Simulation summary

At the r2SCAN meta-GGA level, VCe2O2Se2 [C2/m] shows a saturation magnetic polarisation Js of 0.43 T.
At the r2SCAN+rVV10 level, C9H6EuN3O7 [P-1] shows a saturation magnetic polarisation Js of 0.26 T.